Simulation summary

compound & space group & functional & net magnetic moment μ [μB per atom] \\
\hline
RbZr8Cl8 & R-3m & r2SCAN+rVV10 & 0.00 \\
Ba$_2$CdHfO$_5$ & Pnma, orthorhombic & DFT-r2SCAN & 0.00 \\
Ti17Ta3PtAu11C16 & P-3m1 & DFT-r2SCAN & 0.00 \\
Ni$_2$Pd$_3$ & C2/c, monoclinic & DFT-r2SCAN & 0.55 \\
Sc$_6$ReN$_8$ & Fm$\bar{3}$m, cubic & DFT-r2SCAN & 0.00 \\
Ba12Sr5PtU6O36 & P-1 & DFT-HSE06 & 0.00 \\
ZnMn$_2$O$_3$ & C2/m, monoclinic & DFT-r2SCAN & 0.00 \\
Hg3CdZn4Se8 & P-4 & r2SCAN+rVV10 & 0.00 \\
In$_2$Zr$_5$Te$_8$ & C2/m, monoclinic & r2SCAN+rVV10 & 0.00 \\
KMgBO$_3$ & P2$_1$3, cubic & DFT-r2SCAN & 0.00 \\
niobium monoselenide (NbSe) & I4$_1$md, tetragonal & r2SCAN+rVV10 & 0.00 \\
SnGe6 & R-3 & r2SCAN+rVV10 & 0.00 \\
Ca8MgCd3As4Te6 & P-3m1 & r2SCAN+rVV10 & 0.00 \\
Nb$_4$WC$_5$ & I4/m, tetragonal & DFT-r2SCAN & 0.00 \\
CuMg$_8$Zn$_6$AlTe$_{16}$ & I$\bar{4}$2m, tetragonal & DFT-r2SCAN & 0.00 \\
Cu$_2$BeSiTe$_4$ & I$\bar{4}$2m, tetragonal & r2SCAN+rVV10 & 0.00 \\